Simulation summary

MgIrGa (I4mm, no. 107) by rMGGAC => electronic DOS in a window of about ±0.2 eV centered on the Fermi energy 0.304 states/eV per atom, mean Fermi speed 3.038 10⁵ m/s
ordered Ga0.625In0.375N (P3m1, no. 156) by r2SCAN+rVV10 => V/N 12.8 Å^3/atom
Sn4S5 (I4/m, no. 87), +2.4% biaxial strain in the (110) plane by PET-OMAD-S (machine-learned potential) (remark: without LO-TO splitting) => maximum zone-center phonon frequency (no LO-TO splitting) 210 1/cm
Ge3Si2C (P3m1), -0.5% biaxial strain in the (10-10) plane by SevenNet-0 (machine-learned potential) => energy difference ΔE with respect to the unstrained lattice 0.388 meV/atom, average in-plane stress (tensile positive) -0.668 GPa